According to HSE06, substitutional Au on the Al site in AlN (aluminum nitride) (charge +1, spin 3/2, about C3v symmetry, nucleus: N with 4 Al at 1.89 to 1.93 Å, 3.07 Å from the atom with the most spin) has a ¹⁴N isotropic hyperfine coupling constant of 1.25 MHz, a ¹⁴N dipolar HFCC A_dip (A∥ = A_iso + 2A_dip) of 0.47 MHz, a quadrupolar coupling constant CQ for nitrogen-14 of 0.19 MHz, an asymmetry of the EFG tensor of 0.00, an integrated spin magnetization in the atom's Voronoi volume of 0.034 electrons and a spin-up minus spin-down s occupation in the atom's PAW sphere of 0.002 electrons.